Compound	System	Functional	Li Bader charge q (ground state) [e]
c-In2O3	Li atom occupying an In lattice site, charge 0, on the In site with 6 O at 2.13 to 2.23 Å, atom: Li with 6 O at 2.10 to 2.24 Å, part of the defect	r²SCAN	0.88